[GGA-PBEsol] alpha-quartz O2Si, interstitial Pt (Pt_i), at the energy minimum of the migration path (remark: a rival form or path lies close; not checked against measurements): relaxation volume (charge 0) = 21.0 Å³